{"formula": "SnSi3O8", "sg": "P3m1", "xc": "DFT (PBE)", "remark": "doubtful: it includes the strain energy of another functional's geometry", "E_form [eV/atom]": -2.3}
{"formula": "Li2NbTaSe6", "sg": "R-3", "xc": "DFT (PBE)", "remark": "doubtful: it includes the strain energy of another functional's geometry", "E_form [eV/atom]": -0.7}
{"formula": "AgCu2AuSn2", "sg": "I4mm", "xc": "DFT (PBE)", "E_form [eV/atom]": 0.0}
{"formula": "SrPbSn2O6", "sg": "Pmm2", "xc": "MACE-MPA-0 (machine-learned potential)", "E_form [eV/atom]": -1.9}
{"formula": "Hf3Zr3Al6C10", "sg": "P-3m1", "xc": "r2SCAN meta-GGA", "remark": "doubtful: it includes the strain energy of another functional's geometry", "E_form [eV/atom]": -0.8}
{"formula": "Ca2N", "sg": "R-3m", "xc": "LAK", "E_form [eV/atom]": -0.8}
{"formula": "In2Ga5As7", "sg": "P1", "xc": "r2SCAN meta-GGA", "E_form [eV/atom]": -0.4}
{"formula": "Pb3TaPO8", "sg": "R3m", "xc": "rev-vdW-DF2", "E_form [eV/atom]": -2.1}
{"formula": "CuY3S3TeSe", "sg": "P-6", "xc": "rSCAN", "remark": "doubtful: it includes the strain energy of another functional's geometry", "E_form [eV/atom]": -1.5}
{"formula": "AuInZr2O6", "sg": "Pmm2", "xc": "DFT (PBEsol)", "E_form [eV/atom]": -2.2}
{"formula": "Cu2ZnO4", "sg": "I4_1/amd", "xc": "SevenNet-0 (machine-learned potential)", "E_form [eV/atom]": -0.8}
{"formula": "Mg3SeTe2", "sg": "I-4m2", "xc": "MACE-MPA-0 (machine-learned potential)", "E_form [eV/atom]": -1.0}
{"formula": "Sr3Hf2SnO9", "sg": "P-3m1", "xc": "r2SCAN meta-GGA", "remark": "doubtful: it includes the strain energy of another functional's geometry", "E_form [eV/atom]": -3.3}
{"formula": "AlGaPAs", "sg": "Fmm2", "xc": "r2SCAN meta-GGA", "remark": "doubtful: it includes the strain energy of another functional's geometry", "E_form [eV/atom]": -0.6}
{"formula": "WMoSe3Te", "sg": "P3m1", "xc": "vdW-DF", "remark": "doubtful: it includes the strain energy of another functional's geometry", "E_form [eV/atom]": -0.3}
{"formula": "Al2Re", "sg": "P-3m1", "xc": "DFT (PBEsol)", "E_form [eV/atom]": -0.1}